DFT results

AuLaSb [P3m1, No. 156]; r2SCAN; resistivity times mean free path, ρλ (in the basal plane): 23.56 10⁻¹⁶ Ω m²; resistivity times mean free path, ρλ (along c): 17.26 10⁻¹⁶ Ω m²
SnCuAu2 [R3m, No. 160]; r2SCAN; resistivity times mean free path, ρλ (in the basal plane): 9.916 10⁻¹⁶ Ω m²; resistivity times mean free path, ρλ (along c): 11.54 10⁻¹⁶ Ω m²
AlInTi4 [P-6m2, No. 187]; PBEsol; resistivity times mean free path, ρλ (in the basal plane): 17.29 10⁻¹⁶ Ω m²; resistivity times mean free path, ρλ (along c): 9.753 10⁻¹⁶ Ω m²; Poisson's ratio (Hill average): 0.286; longitudinal speed of sound in a polycrystal: 6.041 km/s; transverse speed of sound in a polycrystal: 3.309 km/s; elastic Debye temperature: 427.0 K
NbTaTi [I4mm, No. 107]; PBEsol; resistivity times mean free path, ρλ (in the basal plane): 4.377 10⁻¹⁶ Ω m²; resistivity times mean free path, ρλ (along c): 6.857 10⁻¹⁶ Ω m²
AlAuSc2 [P4/mmm, No. 123]; PBEsol; resistivity times mean free path, ρλ (in the basal plane): 18.48 10⁻¹⁶ Ω m²; resistivity times mean free path, ρλ (along c): 10.97 10⁻¹⁶ Ω m²
Ni2ScBaSi2 [P4mm, No. 99]; PBEsol; resistivity times mean free path, ρλ (in the basal plane): 11.64 10⁻¹⁶ Ω m²; resistivity times mean free path, ρλ (along c): 55.95 10⁻¹⁶ Ω m²; Poisson's ratio (Hill average): 0.266; longitudinal speed of sound in a polycrystal: 4.163 km/s; transverse speed of sound in a polycrystal: 2.350 km/s; elastic Debye temperature: 289.3 K
Cu, -2% uniaxial strain along [001]; AM05; resistivity times mean free path, ρλ (in the basal plane): 6.475 10⁻¹⁶ Ω m²; resistivity times mean free path, ρλ (along c): 6.571 10⁻¹⁶ Ω m²; energy relative to the unstrained cell: 0.751 meV/atom; uniaxial stress, positive in tension: -1.180 GPa
La2Sr [I4/mmm, No. 139]; WC; resistivity times mean free path, ρλ (in the basal plane): 15.60 10⁻¹⁶ Ω m²; resistivity times mean free path, ρλ (along c): 46.43 10⁻¹⁶ Ω m²
In2RhAu [P4/mmm, No. 123]; PBEsol; resistivity times mean free path, ρλ (in the basal plane): 9.375 10⁻¹⁶ Ω m²; resistivity times mean free path, ρλ (along c): 11.47 10⁻¹⁶ Ω m²
SnAgBa [P-6m2, No. 187]; r2SCAN; resistivity times mean free path, ρλ (in the basal plane): 38.90 10⁻¹⁶ Ω m²; resistivity times mean free path, ρλ (along c): 14.49 10⁻¹⁶ Ω m²
RuMoZr [I4mm, No. 107]; r2SCAN; resistivity times mean free path, ρλ (in the basal plane): 10.01 10⁻¹⁶ Ω m²; resistivity times mean free path, ρλ (along c): 19.09 10⁻¹⁶ Ω m²
La2PTe [R-3m, No. 166]; r2SCAN; resistivity times mean free path, ρλ (in the basal plane): 20.06 10⁻¹⁶ Ω m²; resistivity times mean free path, ρλ (along c): 37.87 10⁻¹⁶ Ω m²
BaTaRuAs2 [I-4m2]; PBEsol; resistivity times mean free path, ρλ (in the basal plane): 14.12 10⁻¹⁶ Ω m²; resistivity times mean free path, ρλ (along c): 70.08 10⁻¹⁶ Ω m²; Poisson's ratio (Hill average): 0.371; longitudinal speed of sound in a polycrystal: 3.736 km/s; transverse speed of sound in a polycrystal: 1.693 km/s; elastic Debye temperature: 204.0 K
ZnCo2Ge2 [P-3m1, No. 164]; PBEsol; resistivity times mean free path, ρλ (in the basal plane): 8.152 10⁻¹⁶ Ω m²; resistivity times mean free path, ρλ (along c): 20.49 10⁻¹⁶ Ω m²; Poisson's ratio (Hill average): 0.313; longitudinal speed of sound in a polycrystal: 5.450 km/s; transverse speed of sound in a polycrystal: 2.843 km/s; elastic Debye temperature: 401.6 K
Ti2BTe [R-3m, No. 166], on the lattice of Hf2BTe; r2SCAN; resistivity times mean free path, ρλ (in the basal plane): 10.94 10⁻¹⁶ Ω m²; resistivity times mean free path, ρλ (along c): 71.78 10⁻¹⁶ Ω m²
IrZrGe [P-6m2, No. 187]; r2SCAN; resistivity times mean free path, ρλ (in the basal plane): 16.07 10⁻¹⁶ Ω m²; resistivity times mean free path, ρλ (along c): 6.328 10⁻¹⁶ Ω m²
W2VTi [P4/mmm, No. 123]; r2SCAN; resistivity times mean free path, ρλ (in the basal plane): 4.638 10⁻¹⁶ Ω m²; resistivity times mean free path, ρλ (along c): 6.008 10⁻¹⁶ Ω m²
Al2Co2Ge [P-3m1, No. 164]; PBEsol; resistivity times mean free path, ρλ (in the basal plane): 8.456 10⁻¹⁶ Ω m²; resistivity times mean free path, ρλ (along c): 16.37 10⁻¹⁶ Ω m²; Poisson's ratio (Hill average): 0.257; longitudinal speed of sound in a polycrystal: 6.848 km/s; transverse speed of sound in a polycrystal: 3.917 km/s; elastic Debye temperature: 548.5 K
NbPd2Al [P4/mmm]; r2SCAN; resistivity times mean free path, ρλ (in the basal plane): 7.827 10⁻¹⁶ Ω m²; resistivity times mean free path, ρλ (along c): 14.51 10⁻¹⁶ Ω m²
Pt, +2.25% biaxial strain in the (111) plane, other dimensions held; r2SCAN+SOC; resistivity times mean free path, ρλ (in the basal plane): 4.878 10⁻¹⁶ Ω m²; resistivity times mean free path, ρλ (along c): 4.250 10⁻¹⁶ Ω m²; energy relative to the unstrained cell: 25.77 meV/atom; mean in-plane stress, positive in tension: 11.19 GPa
GaAgW [P4/nmm, No. 129]; PBEsol; resistivity times mean free path, ρλ (in the basal plane): 25.02 10⁻¹⁶ Ω m²; resistivity times mean free path, ρλ (along c): 38.99 10⁻¹⁶ Ω m²; Poisson's ratio (Hill average): 0.337; longitudinal speed of sound in a polycrystal: 4.258 km/s; transverse speed of sound in a polycrystal: 2.114 km/s; elastic Debye temperature: 281.5 K
alpha-Ti, +2% uniaxial strain along [0001], other dimensions held; r2SCAN; resistivity times mean free path, ρλ (in the basal plane): 13.71 10⁻¹⁶ Ω m²; resistivity times mean free path, ρλ (along c): 10.57 10⁻¹⁶ Ω m²; energy relative to the unstrained cell: 4.390 meV/atom; uniaxial stress, positive in tension: 3.852 GPa
AlGa2MgCa [I-4m2, No. 119]; PBEsol; resistivity times mean free path, ρλ (in the basal plane): 16.49 10⁻¹⁶ Ω m²; resistivity times mean free path, ρλ (along c): 32.65 10⁻¹⁶ Ω m²; Poisson's ratio (Hill average): 0.198; longitudinal speed of sound in a polycrystal: 5.527 km/s; transverse speed of sound in a polycrystal: 3.392 km/s; elastic Debye temperature: 406.8 K
BaCuZnAs2 [I-4m2]; PBEsol; resistivity times mean free path, ρλ (in the basal plane): 19.55 10⁻¹⁶ Ω m²; resistivity times mean free path, ρλ (along c): 19.99 10⁻¹⁶ Ω m²; Poisson's ratio (Hill average): 0.311; longitudinal speed of sound in a polycrystal: 3.821 km/s; transverse speed of sound in a polycrystal: 2.000 km/s; elastic Debye temperature: 242.0 K